CaNi3(CO3)4 in R32 by r2SCAN+U → bulk modulus 129 GPa
Y5As4S in Immm by DFT (r2SCAN) → nearest neighbours (Y–As) 2.85 Å, nearest neighbours (Y–S) 2.88 Å
CrScSr2AsO3 in P4/nmm by DFT (r2SCAN) (remark: With all its spins parallel, the crystal lies 198 meV per spin above this order in r2SCAN, which is far more than in the model. So its spins don't follow the model, and none of these values can be relied on) → mean spins with what they induce (Cr) 2.98 μB
Cu3BiSe3 in R-3 by DFT (r2SCAN) → energy above hull 67 meV/atom, cohesive energy 3.27 eV/atom, density 7.18 g/cm³, formation energy with spin-orbit coupling -0.160 eV/atom; vs measured: Cu3BiSe3 (phase not stated): formation enthalpy = -155.9 kJ/mol (298 K, EMF)